Computed values

We ran r2SCAN on Ba substituting for La (next to 2 Si and 4 Te) in La5SiTe4 in I4/m (1 in 20) and found that its substitution energy is 0.2 eV.
We ran r2SCAN+rVV10 on a Cd dopant on an Al site (CdAl) (next to 6 Al, 3 Co, 2 Rh and 3 Ru) in RuRhCoAl3 in #156 (1/18 substitution) (remark: doubtful: it includes the strain energy of another functional's geometry) and found that its substitution energy is 2.9 eV.
We ran HSE06 on a Cr dopant on a Sn site (CrSn) in kesterite copper zinc tin selenide (dopant: Cr, 12.5%) and found that its net spin magnetization integrated over the cell is 2.002 μ_B and its maximum site-projected spin moment is 3.211 μ_B.
When a (1 0 0)-oriented PdGaAl surface in #107 (film thickness 6.7 Å) is calculated with r2SCAN+D3(BJ)-ATM, the E_surf is 1.4 J m-2.
We ran PBEsol on IrCoNiAl3 in #156 and found that its density of states within about 0.4 eV of the Fermi energy is 0.569 states/eV per atom, its spin polarization ratio near the Fermi energy is -0.09 % and its maximum site-projected spin moment is 0.029 μ_B.
We ran HSE06 on a (11-20)-oriented BaThSb2 surface in #166 (film thickness 9.2 Å) and found that its electron affinity (EA) is 3.0 eV.
When Se substituting for Cl in CsClF6 in R-3m (1 in 4) is calculated with HSE06 (remark: doubtful), the computed maximum bandgap in the neighbourhood of the Fermi energy is 1.978 eV.
When ordered Mg0.5Hg0.5Se0.125S0.125Te0.75 in #8 is calculated with PET-OMat-S (machine-learned potential), the average volume per atom is 34 Å³/atom.